DFT results

Calculations on the TiSi2(131) surface step SiFI3(ad) → SiFI2(ad) + I(ad) (Strukturbericht C54, Si/Ti-terminated, cell edges a < b < c) with harmonic transition-state theory on rev-vdW-DF2 (remark: this method missed its lab check on barriers; an adsorbate has partly split; close to its periodic image, so may depend on the cell's size; it probably has a faster way to split; no saddle, as the path falls straight to the products) yield a log10 of the forward rate constant in s⁻¹ at 200 °C of 13.0, a log10 of the forward rate constant in s⁻¹ at 300 °C of 13.1 and a log10 of the forward rate constant in s⁻¹ at 400 °C of 13.1.
With r2SCAN-D4//ωB97X-D3(BJ), we obtain for the gas-phase dissociative ionization e⁻ + Ni(CO)2(NCMe) → Ni(CO)2⁺ + MeCN + 2 e⁻ (NCMe: acetonitrile) (remark: not checked against measurements) a 0 K thermochemical limit for the reaction of 9.60 eV.
Calculations on a free-standing HfO2 slab (parent phase: tetragonal P42/nmc, orientation: (101), cation layers: 6) (Miller indices based on a 3.6 × 3.6 × 5.2 Å unit cell, unpassivated, 2 In_Hf + 1 V_O per 45 Å² cell, In in the first subsurface cation layer) with LDA on r2SCAN+rVV10 geometries (remark: the same calculation in r2SCAN+rVV10 missed its lab check; the doped film is only metastable; the doped film is only metastable with the dopants in the middle; includes a rearrangement of a face with the dopants in the middle) yield an E_seg of In from mid-film, negative = favorable of -0.409 eV per In.
With ωB97X-D3(BJ), we obtain for gaseous CoH2(SiHCl2)(PF3)3 a dipole moment of 2.70 D.
Calculations on IrCl3 adsorbed on Ir(111) with a precoverage of 7.8 CO nm⁻² (in-plane cell area 1.03 nm²) with rev-vdW-DF2 (remark: the layer rearranges into a higher form than its reference, and a lower one may exist) yield a net QTAIM charge on the adsorbate of -0.43 e, an adsorption-induced work function change of 0.16 eV and a largest harmonic frequency of the adsorbed species of 353 cm-1.
Calculations on F replacing O complexed with Ti replacing Hf in zircon-type HfSiO4 (global-minimum configuration found for each charge state) with HSE06 (remark: not checked against measurements) yield a relaxation volume in charge state +1 with the Fermi level at the valence band maximum of -5.6 Å³, a charge-state +1 relaxation volume, Fermi level pinned to the conduction band edge of -1.7 Å³, a strain derivative of the defect formation energy, dE_f/dε, for biaxial tension in the (001) plane, q = +1, E_F at the VBM of 146 meV/%, a strain derivative of the defect formation energy for uniaxial stress along [100] (tensile strain positive), charge state +1, E_F at the VBM, minimum over defect orientations of 38 meV/% and a maximum strain derivative of the defect formation energy over orientations, uniaxial tension along [100], charge state +1, Fermi level at the VBM of 101 meV/%.
Calculations on Ca replacing Al complexed with Ga replacing Al in α-Al2O3 (space group R-3c, No. 167) (charge -1, atom: Ga with 6 O at 1.88 to 2.12 Å, part of the defect) with r2SCAN yield a ground-state q_Bader(Ga) of 1.98 e.
With HISS, we obtain for a Ge dangling bond (backed by two Si and one Ge) near the interface of SiO2 on relaxed Si0.5Ge0.5(001) (0.5 Å into the Si0.5Ge0.5 from interface 2, total charge -1, reaction: Ge-H → H in one of that atom's back bonds) (remark: one path at one site in one model; the products have a lower arrangement; the same calculation in HSE06 missed its lab check) an energy of the final state relative to the neutral passivated site alone and an electron at the conduction edge of Si0.5Ge0.5 of 1.77 eV.